First-principles data

| crystal | symmetry | functional | shear modulus of elasticity [GPa] | Young's modulus E [GPa] | observed |
|---|---|---|---|---|---|
| K₂ZnCoO₄ | Pc | r2SCAN meta-GGA | 20 | 54 | - |
| Co₂(SeO₃)(TeO₃) | R3 | r2SCAN+U+rVV10 | 27 | 68 | - |
| CaSi₂O₅ | Pnma | r2SCAN+rVV10 | 39 | 98 | - |
| Li₄NiSn₄O₁₂ | C2/m | r2SCAN meta-GGA | 57 | 144 | - |
| HfPt₅Al | P4/mmm | r2SCAN meta-GGA | 96 | 251 | - |
| CuBS2 | Pna21 | r2SCAN+rVV10 | 71 | 179 | - |
| Ta₃Se | P4/nmm | r2SCAN+rVV10 | 54 | 136 | - |
| Cs₃IrSn₁₂ | Fm3̄ | r2SCAN+rVV10 | 2 | 6 | - |
| Li10Lu10O19 | P2 | r2SCAN meta-GGA | 62 | 157 | - |
| KZr₅Se₆ | P6̄m2 | r2SCAN meta-GGA | 56 | 140 | - |
| Ti₄Au₅C₃ | P3̄m1 | r2SCAN meta-GGA | 72 | 191 | - |
| AgInGeS4 | Pnma | r2SCAN meta-GGA | 21 | 56 | - |
| LiSrYMg₃N₄ | P3m1 | r2SCAN meta-GGA | 81 | 197 | - |
| Re₇CN₂ | P6₃/mmc | r2SCAN meta-GGA | 221 | 562 | - |
| Li₄Fe₃CrO₈ | C222 | r2SCAN+U | 96 | 235 | - |
| Ir₃Ga | P6₃/mmc | r2SCAN meta-GGA | 70 | 194 | - |
| AgVO₄ | C2/c | r2SCAN meta-GGA | 15 | 37 | - |
| tricopper arsenide | P6₃/mmc | GGA-PBEsol | 31 | 86 | - |
| BaTi6O13 | P-1 | r2SCAN meta-GGA | 70 | 180 | - |
| titania | Cm | r2SCAN meta-GGA | 39 | 97 | TiO2 (phase not stated): Young's modulus = 282 GPa (ceramic, 298 K, extrapolated to zero porosity); TiO2 (rutile, P42/mnm): shear modulus = 109.48 GPa (single crystal, 298 K, Hill average from single-crystal constants, Brillouin scattering) |
| AcRh | P6₃/mmc | GGA-PBEsol | 31 | 82 | - |
| Ca₃AsTe | I4/mmm | r2SCAN meta-GGA | 30 | 72 | - |
| Nb₃TeBrCl₆ | P3m1 | r2SCAN+rVV10 | 14 | 36 | - |
| MoO(SO₄) | P4/n | r2SCAN meta-GGA | 71 | 171 | - |